First-principles data

PBEsol gives a (0001) film of Ag2In3 (about 12 Å thick, with Sn for the outermost In) (remark: doubtful) a density of states N(E) averaged over approximately E$_F$ ± 0.2 eV of 0.299 states/eV per atom. PBEsol gives a (111)-oriented CaF2-type platinum dialuminide surface (film thickness 10.2 Å) (remark: doubtful) a density of states N(E) averaged over approximately E$_F$ ± 0.2 eV of 0.402 states/eV per atom.